Q: What does GGA-PBEsol give for substitutional tin on the iridium site (SnIr) in Al₃Ir (No. 194) (12.5% Sn doping)?
A: The mean dopant–neighbour distance over the 11 closest atoms is 2.939 Å and the volume change per atom is 4.470 %.

Task: estimate the r²SCAN result for substitutional tantalum on the aluminum site (TaAl) (site 2 of 3) in Al₆Fe (No. 63) (substituted fraction x = 1/24) (remark: doubtful: the result may have an error that comes from the set-up or the analysis).
Answer: mean dopant–neighbour distance over the 11 closest atoms 2.775 Å

Task: estimate the GGA-PBEsol result for Al substituting for Pt (11-fold site) in Pt2Si (P31m) (1 in 18) (remark: doubtful: the cell's symmetry or starting geometry may have kept it from a lower structure).
Answer: mean dopant–neighbour distance over the 11 closest atoms 2.756 Å